Calculated properties

Si(110) with a single hydrogen atom chemisorbed on each first-layer silicon atom, etch step (*Si)(*SiH)2Si• + CH3F(g) → (*Si)(*SiH)2SiF + CH3(g) (the dangling bond taking F from CH3F), 1.25 nm² cell by r2SCAN+rVV10 => length of the newly formed Si–F bond in the product 1.62 angstrom
2×1-reconstructed Si0.5Ge0.5(100) surface, one F per dimer atom, etch step (*GeF)(*Si)2SiF + F(g) → (*Si)2SiF2 + *GeF• (F• breaking the Si-Ge dimer bond, from the Si side), at a site where one Si atom starts bonded to F at 1.59, Si at 2.35, Si at 2.36, Ge at 2.47 Å, 1.22 nm² cell by r2SCAN+rVV10 (remark: one random arrangement of the alloy) => length of the newly formed Si-F bond in the product 1.60 angstrom
(0001)-oriented 4H-SiC in which every outermost silicon atom carries one hydrogen atom, etch step (*C)3Si• + CHF3(g) → (*C)3SiF + CHF2(g) (the dangling bond taking F from CHF3), 0.98 nm² cell by r2SCAN+rVV10 (remark: on the hexagonally stacked one of this polytype's two terraces) => length of the newly formed Si–F bond in the product 1.61 angstrom
a-Si3N4 with 4.3 NH2/nm² and 4.3 NH/nm², etch step (*N)2(*NH)Si(NH2) + HF(g) + H2O(g) → (*N)(*NH)SiF(NH2) + *NH + H2O(g) (HF breaking the Si-N back bond (to *N), with H2O as the proton's relay), at the Si that starts bonded to N at 1.71, N at 1.71, N at 1.81 and N at 1.85 Å, whose 1.81 Å bond breaks, 1.16 nm² cell by r2SCAN+rVV10 (remark: its edge-sharing tetrahedra may be unusually reactive; one patch of a glass that a learned potential made; one site of one small amorphous model; the surface is metastable, as it has a lower form) => length of the newly formed Si–F bond in the product 1.69 angstrom, length of the newly formed N–H bond in the product 1.02 angstrom